Q: What does r2SCAN+rVV10 give for a loss peak (mostly the O-H stretch of weakly hydrogen-bonded OH bonded to Si) in the infrared difference spectrum (after less before, reacting groups only, field normal to the surface, 20 cm-1 line width) of the step O-H* + O-MoOCl3* → (O)2MoOCl2* + HCl (earlier: MoOCl4 binds at O-H and loses Cl as HCl) on OH-terminated amorphous SiO₂ (4.1 OH nm⁻²) (computational cell 1.5 nm² in area) (remark: not checked against measurements; one small patch, and a learned potential made the glass; the product may have lower forms)?
A: The loss of infrared intensity per cell, expressed as that of a single line of equal height is 93 km/mol.

Task: estimate the r2SCAN+rVV10//rev-vdW-DF2 result for the reaction CH3CH(CH3)OH* → CH3C(CH3)OH* + H* on Rh(111) precovered with 9.9 F per nm² (1.01 nm² cell) (remark: the same calculation in rev-vdW-DF2 missed its lab check on clean surfaces' barriers; the barrier may be too high, as the path starts above the reactants' lowest state; only an estimate, as no saddle converged; the slab's lower magnetic state isn't used).
Answer: activation energy from the adsorbed reactant 1.13 eV and ETS(covered) − ETS(clean), both relative to the gas phase -0.47 eV

Task: estimate the GGA-PBEsol result for randomly located nitrogen interstitial defects (N_i) in cobalt monosilicide in P2₁3 (concentration of 6.2 per 100 lattice sites, magnetic moments initialized parallel).
Answer: rough proportion of the projected density of states (PDOS) at the Fermi energy due to cobalt 92 %, rough proportion of the projected density of states (PDOS) at the Fermi energy due to silicon 5 % and rough proportion of the projected density of states (PDOS) at the Fermi energy due to nitrogen 3 %

Task: estimate the dielectric-dependent r2SCAN hybrid on r2SCAN geometries result for substitutional Bi on the Ge site at a perfect screw dislocation in germanium in Fd3̄m (Burgers vector 1/2⟨110⟩, line along ⟨110⟩, core structure: glide set, reconstructed with a double period, one defect per 16.1 Å of line) (remark: the same calculation in r2SCAN missed its lab check in Si; the clean core has a lower form, which was corrected for; an electronic state is unsure).
Answer: binding energy of the defect to the dislocation, positive for attraction, Fermi level 48% of the way from VBM to CBM, charge state 0 at the core vs +1 in the bulk 0.41 eV

Task: estimate the rev-vdW-DF2 result for H₂O* + I* → HI* + OH* on Al-terminated D0₂₃-ZrAl₃(110).
Answer: O-H bond length in the transition state (breaking bond) 1.34 Å, H-I bond length in the transition state (forming bond) 1.85 Å, magnitude of the imaginary vibrational wavenumber at the saddle point, slab kept rigid 554 cm-1, net atomic Bader charges summed over the adsorbate in the transition state -0.90 e and E_ZPE(TS) − E_ZPE(IS) -0.15 eV

Q: What does r2SCAN+rVV10 give for polar orthorhombic HfO₂ with Ce substituting for 6.25% of the cations (coherent with the (001) plane of the polar phase at +3% biaxial strain, in its own most stable orientation, one SQS supercell (Hf₃₀Ce₂O₆₄)) (remark: not checked against measurements)?
A: The relative energy with respect to the ferroelectric Pca2_1 film is -23.0 meV per formula unit.

Task: estimate the PW6B95-D3(BJ)//ωB97X-D3(BJ) result for the entrance-channel complex of the gas-phase InFI₂ + HI → InI₃ + HF protolysis (singlet state) (remark: not checked against measurements).
Answer: enthalpy relative to the separated reactants at 298 K -31.5 kJ/mol

Task: estimate the PBEsol ΔSCF on r2SCAN geometries result for Lu on Hf's site next to interstitial Cu in monoclinic HfO2 in P21/c (charge -2, atom: O with 1 Cu at 2.07 Å, 2 Hf at 2.08 to 2.10 Å, 1 Lu at 2.20 Å and 1 O at 2.52 Å, 2.1 Å from the defect) (remark: such values missed their lab check; less sure, as charge may have moved towards the hole).
Answer: O 1s XPS chemical shift vs. the equivalent site in the defect-free crystal -0.81 eV and O 1s BE shift referenced to the mean over O sites in the pristine host -1.05 eV

Q: What does HSE06 on r2SCAN geometries give for an O atom (bonded to 1 In and 2 Ga; 2.99 Å from the defect) at interstitial H (charge -1; as H on metal; nearest metals Ga at 1.7 Å, In at 1.8 Å, Ga at 2.3 Å, In at 2.8 Å and Ga at 3.6 Å) in amorphous InGaO_x (In/Ga = 1/5) (remark: such values missed their lab check; a learned potential made the glass; usually not the lowest form at this charge)?
A: The ¹⁷O quadrupole coupling C_Q (eQV_zz/h) is 5.21 MHz.

Task: estimate the HSE result for near-interfacial O_i defect in an a-HfO₂/a-Al₂O₃ stack (d = 1.7 Å from interface 1 into a-Al₂O₃, first shell: 2 Al / 1 Hf (charge +2), 3 Al (charge -2)) (remark: one site in one model; a metastable level; includes a wider rearrangement of the stack; its depth differs with its charge; this method missed its lab check).
Answer: thermodynamic transition level ε(-1/-2) relative to the valence band maximum of amorphous HfO₂ 1.66 eV, (-1/-2) charge transition level below the CBM of amorphous HfO₂ 3.89 eV, thermodynamic transition level ε(-1/-2) relative to the valence band maximum of amorphous Al₂O₃ 1.75 eV and (-1/-2) charge transition level below the CBM of amorphous Al₂O₃ 3.69 eV

Q: What does r²SCAN give for O_i in a-In-Zn-O (In:Zn = 5:1) (site where it relaxes to a peroxide ion at charge 0, O bonded to Zn (2.02 Å), Zn (2.04 Å), In (2.26 Å) and its partner O to In (2.14 Å), In (2.15 Å)) (remark: a learned potential made the glass; not checked against measurements, and a related check on crystals missed; the RPA puts such levels lower in energy; one site in one model; includes a lasting rearrangement of the glass; in a larger cell the conduction band may take its electrons)?
A: The transition level (0/2-) below Ec is 0.36 eV.

Task: estimate the GGA-PBEsol result for the band of the antisymmetric deformation of GeH3 bonded to Sn (mixed with the antisymmetric deformation of GeH3 bonded to Si; 2 modes per cell) at the reacting site after the step Ge2H6(g) → GeH3* + GeH3* (at the two atoms of one dimer (bare Si and bare Sn)) on otherwise H-terminated Si(001)-2×1 (computational cell 2.4 nm² in area) (remark: not checked against measurements; the product may have lower forms; rough, from few k-points).
Answer: sum of the two in-plane components of the infrared intensity per cell 130 km/mol

Q: What does r²SCAN give for an O atom (bonded to 3 In and 1 Zn; 3.75 Å from the defect) at an O vacancy with one H 6.0 Å away (charge -1; as H on metal; the missing O was bonded to 1 In and 2 Ga; the metals nearest to the vacant site are In at 2.0 Å, Zn at 2.3 Å, Ga at 2.5 Å, Ga at 3.0 Å and In at 3.1 Å) in amorphous In-Ga-Zn oxide (In:Ga:Zn = 2:3:1) (remark: such values missed their lab check; a learned potential made the glass; it may ionize in a larger cell; metals trap two of the electrons, and in HSE06 such forms are almost never as stable as charge +1)?
A: The ¹⁷O quadrupole coupling C_Q (eQV_zz/h) is -2.63 MHz and the quadrupolar asymmetry parameter ηQ is 0.56.

Task: estimate the rev-vdW-DF2//r2SCAN+rVV10 result for the reaction H2O(g) + CH3* → OH* + CH4(g) (exchange with a surface group; the molecule's H atom bonds to the surface group's C atom, and the rest of the molecule stays on the surface) at a surface In atom on otherwise clean InN(11-20) (a neighbouring N bears H, 1.40 nm² cell) (remark: not checked against measurements).
Answer: binding energy before reaction (negative if bound) -1.24 eV and reaction energy from separated reactants to separated products -0.20 eV

Task: estimate the HSE result for Be substituting for Ga in zinc-blende gallium antimonide in F4̄3m (remark: not checked against measurements).
Answer: highest stable defect charge state 0.00 e and lowest stable charge state -1 e

Q: What does PBEsol ΔSCF on r2SCAN+rVV10 geometries give for a C atom (in a molecule with no bond to the surface; bonded to 3 H and Si; one of 6 alike) of intact adsorbed SiMe3(NHSiMe3) on pristine MgO(100) (adsorption density 0.71 nm⁻²) (remark: not checked against measurements)?
A: The core-level C 1s binding-energy shift (relative to C bonded to 3 H and Si in gaseous SiMe3(NHSiMe3)) is -0.82 eV.

Q: What does DD-PBE0 on r2SCAN geometries give for an extra Co atom in amorphous SnO2 (charge +2, mean over cells) (remark: not checked against measurements; a learned potential made the glass; a lower path may be missing)?
A: The migration barrier over 10 Å from the lowest-energy site is 2.84 eV.

Task: estimate the r2SCAN-D4/SMD//B3LYP-D4 result for water-induced Sn–O bond scission in aqueous Sn(OH)₃-OSn(OH)₃ (a molecular model of SnO₂) (hydrolyzed in pure water, 3 more waters included explicitly) (remark: this method missed its lab check; the change with temperature is unreliable; the metal has fewer neighbors than in many solids, so may react far more easily than its film; the metal may hold too few waters; ωB97M-V's barriers on metals are below measured ones; forms with a further bridge, which can be much lower, were left out).
Answer: log₁₀(k_TST/s⁻¹) per bond (pure H₂O, 80 °C) 5.8 and log₁₀(k_TST/s⁻¹) per bond (pure H₂O, 160 °C) 6.9

Task: estimate the RPBE//rev-vdW-DF2 result for MoBr₄* → MoBr₃* + Br* on I-precovered, Si-terminated Mo₃Si(110) (5.9 I/nm²) (slab area 1.35 × 10⁻¹⁴ cm² per cell) (remark: an adsorbed state may be short-lived; the reactant is unbound in this method, so this means little).
Answer: activation energy from the adsorbed reactant 1.33 eV

Task: estimate the DD-r2SCAN result for Au substituting for Ti in rutile titanium dioxide in P4₂/mnm (net magnetization 0 μB (q = +1), 1 μB (q = 0)) (remark: one charge is never the lowest (negative U); depends on the cell's size; a lower state was found; such values missed their lab check).
Answer: E_rel (q = +1, from the q = 0 geometry) 1.02 eV, Huang–Rhys factor on the q = +1 potential energy surface, starting from the q = 0 structure 22, effective vibrational quantum ħΩ at charge +1 along the generalized coordinate Q between charge states +1 and 0 41 meV, E_rel (q = 0, from the q = +1 geometry) 1.02 eV, Huang–Rhys factor on the q = 0 potential energy surface, starting from the q = +1 structure 22 and effective vibrational quantum ħΩ at charge 0 along the generalized coordinate Q between charge states +1 and 0 40 meV

Task: estimate the HSE result for Sc on Al's site in alpha-Al2O3 in R-3c (charge -1, spin 1/2, about C1 symmetry, nucleus: O with 3 Al at 1.81 to 1.95 Å and 1 Sc at 2.19 Å, 2.19 Å from the atom with the most spin, the 2nd highest in isotropic coupling's size of 3 such).
Answer: p contribution to the site's PAW-sphere spin magnetisation 0.003 electrons

Task: estimate the RPBE result for a regular Si-Si bond near the interface of SiO2 on Si(001) (model 3) (1.6 Å into the Si from interface 1, total charge 0, reaction: Si-Si + H2S → Si-SH + H-Si) (remark: one path at one site in one model; an end point may not be fully relaxed; the products have a lower arrangement; not checked against measurements).
Answer: energy difference between final and initial states, E_f − Ei 1.08 eV

Q: What does r2SCAN+rVV10//rev-vdW-DF2 give for the step Ir(acac)3* → Ir(acac)2* + acac* on the (211) face of iridium precovered by 5.5 CH₃ adsorbates per nm² (1.82 nm² cell, acac: acetylacetonate) (remark: the same calculation in rev-vdW-DF2 missed its lab check on clean surfaces' barriers; the clean surface's value is doubtful)?
A: The ETS(covered) − ETS(clean), both relative to the gas phase is 3.59 eV.

Q: What does r2SCAN with HSE06 band edges give for Zr substituting for Ca in cubic calcium fluoride (remark: less sure for a partly filled d or f shell; the host's gap may be too narrow)?
A: The transition level (0/2-) above Ev is 8.94 eV and the transition level (0/2-) below Ec is 0.51 eV.